DFT results

According to r2SCAN+U, with HSE06's ε∞, MgFeGe<sub>2</sub>O<sub>6</sub> (space group C2/c, No. 15) has a highest Γ-point phonon frequency including LO–TO splitting of 886 cm⁻¹.
According to r2SCAN+U+rVV10, TlMn<sub>2</sub>Cl<sub>6</sub> (space group P-31m, No. 162) has a modulus of elasticity in shear of 13 GPa and an elastic modulus (E) of 35 GPa.
At the DFT-r2SCAN level, alpha-MoGe<sub>2</sub> shows a minimum Grüneisen parameter of zone-center modes above 50 cm⁻¹ of 0.93, a Grüneisen parameter γ of the highest Γ-point mode of 1.71, a pressure coefficient dν/dP of the highest optical mode at Γ of 2.98 cm⁻¹ per GPa, a frequency of the highest optical mode at q = 0 neglecting LO–TO splitting of 299 cm⁻¹, a pressure derivative of the highest Raman-active phonon frequency of 2.95 cm⁻¹ per GPa and a bulk modulus B under hydrostatic conditions of 171 GPa.
According to r2SCANh, In<sub>2</sub>AlP<sub>3</sub> (space group Imm2, No. 44) has a computed E<sub>g</sub>^dir of 2.33 eV, a computed SOC-corrected band gap of 2.32 eV, a volumetric mass density of 4.08 g/cm³ and a decomposition energy (negative if stable) of 7 meV per atom.
According to DFT-HSE06, Ag<sub>2</sub>MnSiSe<sub>4</sub> (space group Pmn2<sub>1</sub>, No. 31) has a HSE06 frequency of the strongest IR mode of 395 cm⁻¹, a maximum IR mode intensity calculated with HSE06 of 344 km/mol per formula unit, a HSE06 total integrated infrared absorption intensity per unit volume of 7.70 km/mol per Å³, a fraction of the total IR intensity in the strongest line (HSE06) of 22 % and a highest zone-centre vibrational wavenumber from HSE06, excluding the LO shift of 432 cm⁻¹.
At the DFT-r2SCAN level, Ti<sub>5</sub>Nb<sub>5</sub>Ge<sub>6</sub> (space group Amm2, No. 38) shows a modulus of elasticity in shear of 61 GPa and an elastic modulus (E) of 162 GPa.
According to a model fitted to full electron-phonon transport (PBEsol, on bands fitted to HSE06's), 2H-MoS<sub>2</sub> has an optimised power factor S²σ for hole doping (directional mean, model calibrated on full matrix elements) of 28 μW/(cm K²).
According to Ziman's formula (on r2SCAN's electron-phonon coupling, with PBEsol's spin-orbit correction), WReCoB2 (space group Imm2) (spin-orbit: if heavy) has a phonon-limited TCR at 300 K (r2SCAN, including any SOC correction) of 0.402 % per K.
At the DFT-r2SCAN level, Li3Ir2In3 (space group R3m) shows a hyperbolic window width ΔE of 0.00 eV, a chroma C* of 9, a L* colour parameter of 82, an a* of 0.00, a b* color value (+ yellow, − blue) of 9 and a smallest principal value of ħω_p of 4.04 eV.
According to HSE06, with r2SCAN's spin-orbit correction, SbAsS<sub>3</sub> (space group Pnma, No. 62) has a computed photodiode band gap of 1.25 eV.
According to Boltzmann equation in r2SCAN, Ba<sub>2</sub>In<sub>2</sub>O<sub>5</sub> (space group Ima2, No. 46) has an off-diagonal share of κ<sub>lat</sub> at 300 K with the r2SCAN meta-GGA of 13.4 %, a κ<sub>L</sub> anisotropy (max/min) at 300 K from the r²SCAN phonon BTE of 1.12, a minimum over directions of the lattice thermal conductivity κ<sub>l</sub> at 300 K from r2SCAN Boltzmann transport of 2.63 W m-1 K-1, a mean relative phonon linewidth at 300 K (r2SCAN) of 3.3 % and an average κ<sub>L</sub> at 300 K (BTE, r2SCAN) of 2.76 W m-1 K-1.
According to derived from AMSET without the carriers' screening of phonons (r2SCAN's bands fitted to HSE06's, with spin-orbit coupling), and from the phonons' Boltzmann equation (r2SCAN), CuCd2AlS4 (space group I-4) has a peak n-type ZT at 600 K with the lattice thermal conductivity scaled from 300 K of 0.092.
According to DFT-r2SCAN, IrCu (space group P4/nmm, No. 129) has an E<sub>f</sub> of 0.06 eV/atom.
At the DFT-r2SCAN level, LuBi<sub>3</sub>O<sub>6</sub> (space group R-3, No. 148) shows an E<sub>f</sub> of -1.89 eV/atom.
According to DFT-r2SCAN, Sc<sub>4</sub>ZrN<sub>5</sub> (space group I4/m, No. 87) has a bulk modulus B of 225 GPa.
According to DFT-HSE06, NaLi<sub>2</sub>AsO<sub>4</sub> (space group Pmn2<sub>1</sub>, No. 31) has a computed E<sub>g</sub>^dir of 6.29 eV, a volumetric mass density of 3.17 g/cm³ and a decomposition energy (negative if stable) of -5 meV per atom.
At the DFT-r2SCAN level, the (210) surface of Pd2Al (space group Pnma) shows a surface energy σ of 1.57 J/m^2.
At the DFT-r2SCAN level, Lu<sub>2</sub>ZnSe<sub>4</sub> (space group Fd-3m, No. 227) shows a bulk modulus B of 64 GPa.
At the Boltzmann equation in r2SCAN+U level, LaMoO3 (space group Pnma) (temperature: 300) (remark: without scattering by spins) shows a κ<sub>l</sub>,avg at T = 300 K from r²SCAN+U of 5.25 W m-1 K-1, a minimum over directions of the lattice thermal conductivity κ<sub>l</sub> at 300 K from Boltzmann transport using r2SCAN with a Hubbard U correction of 5.04 W m-1 K-1 and a ratio of κ<sub>ph</sub> along the most conductive direction to that along the least conductive (300 K, Boltzmann equation, r²SCAN+U) of 1.07.
At the DFT-r2SCAN level, CoGeS(001) surface (space group Pbca, No. 61) (no spin) shows a surface energy σ of 0.80 J/m^2.
According to r2SCAN+U, K<sub>2</sub>Ni<sub>3</sub>F<sub>8</sub> (space group C2/m, No. 12) (remark: the magnetic order is undecided) has a largest local moment of 1.75 Bohr magnetons, a volume magnetization μ<sub>0M</sub> of 0.36 T and an E(lowest non-FM order) − E(FM) of 0.0 meV per magnetic atom.
According to r2SCAN+rVV10, KCuZnTe<sub>2</sub>(101) surface (space group I-4m2, No. 119) (remark: may be polar) has a surface energy σ of 0.41 J/m^2.
At the AMSET without the carriers' screening of phonons (r2SCAN's bands fitted to HSE06's, with spin-orbit coupling) level, hexagonal Y2O2S (space group P-3m1) shows a fraction of hole scattering due to polar phonons in the pure crystal at 600 K of 89 %, a ratio of the maximum p-type power factor along the best axis to the worst-axis power factor at the same carrier concentration (AMSET, 600 K) of 16.2, a (S²σ)_max for hole doping along the highest-PF axis (AMSET, T = 600 K) of 7.9 μW/(cm K²), a hole conductivity σ<sub>p</sub> from AMSET (10¹⁹ holes/cm³, 600 K) of 6 S/cm and an AMSET carrier mobility at a p-type doping level of 10¹⁹ cm⁻³ and T = 600 K of 4 cm2/V·s.
According to r2SCAN, for the best-conducting or the mean polarisation, Sr<sub>2</sub>PtAs<sub>2</sub> (space group Immm, No. 71) has a photon energy for an interband contribution of 1 to the imaginary permittivity (light polarized along the best-conducting direction or polarization-averaged) of 0.99 eV.